Calculated properties

Calculations on an added Cu atom in ZrN in Fm-3m (having taken the site of one N, which it pushed off) with r²SCAN yield a Bader charge of Cu of -1.13 e, a magnetic moment of Cu of 0 μB, a relaxation volume of 20.7 Å³ and a shortest Cu-N distance of 1.84 Å.